Calculated properties

Calculations on the (10-11) face of hexagonal FeGe (film thickness 10.6 Å) with PBEsol yield an electronic DOS in a window of about ±0.2 eV centered on the Fermi energy of 0.824 states/eV per atom, a spin polarization near the Fermi level of -43.71 % and a largest single-site spin moment (m_max) of 1.614 μB.